Calculated properties

ZnBeTe2 (space group I-42d), carriers: holes; a model fitted to full electron-phonon transport (PBEsol, on bands fitted to HSE06's, with spin-orbit coupling); peak directionally averaged thermoelectric power factor for holes, predicted by a model fit to full matrix elements: 16 μW/(cm K²)